LaPdZnGe2 (I-4m2), -2% biaxial strain in the (110) plane
functional: PBEsol
average DOS within approximately ±0.2 eV of the Fermi level: 0.252 states/eV per atom
energy relative to the unstrained structure: 8.537 meV per atom
average in-plane stress (tensile positive): -3.685 GPa

LaCo₂B₂ (Fddd, orthorhombic), at the lattice parameters of YCo₂B₂
functional: HSE12s
average DOS within approximately ±0.2 eV of the Fermi level: 0.343 states/eV per atom

MgSc₂In (Pmmm, orthorhombic)
functional: r²SCAN
average DOS within approximately ±0.2 eV of the Fermi level: 0.813 states/eV per atom
free-carrier plasma energy averaged over all directions: 3.464 eV
bulk resistivity × MFP, directional mean: 17.09 10⁻¹⁶ Ω m²

BaZnCd3 (I4mm)
functional: PBEsol
average DOS within approximately ±0.2 eV of the Fermi level: 0.681 states/eV per atom
polycrystalline shear modulus in the Voigt-Reuss-Hill approximation: 14.34 GPa
aggregate Young's modulus Y (VRH): 38.84 GPa
stiffness matrix element C11: 55.15 GPa
stiffness matrix element C12: 35.11 GPa
stiffness matrix element C13: 40.34 GPa